| Formula | Space group | Method | Density of states within about 0.2 eV of the Fermi level [states/eV per atom] |
|---|---|---|---|
| hexagonal YPdAl | P-62m | PBE | 0.682 |